PBE predicts that monoclinic LuScSi2O7 [#5] (+0.8% biaxial strain in the (010) plane) has a CBM effective mass of 2.47 m_e.
r2SCAN predicts that orthorhombic Ba3Zr2SnO9 [#25] (on the lattice of Ba3Ti2SnO9) has a CBM effective mass of 0.51 m_e.
PBE+D3 predicts that rhombohedral MgZnSn2O6 [#146] (+3.6% biaxial strain in the (0001) plane) has a CBM effective mass of 0.19 m_e.
r2SCAN predicts that orthorhombic BaSrHfZrO6 [#47] has a CBM effective mass of 0.52 m_e.